Simulation summary

According to HSE06, tetragonal Pb₂Ru (I4/mcm) has a second-order elastic constant C33 of 166.5 GPa, a second-order elastic constant C44 of 36.28 GPa, a highest Γ-point phonon frequency of the simulation cell of 186.8 cm⁻¹, a VRH Poisson's ratio of 0.309, a longitudinal wave velocity of the polycrystalline aggregate of 3.514 km/s and an aggregate shear-wave velocity VS of 1.846 km/s.
According to HSE06, a (110) thin film of InCuAuHf (t ≈ 9 Å, outermost Cu atoms replaced with Zn) has a work function of 4.29 eV.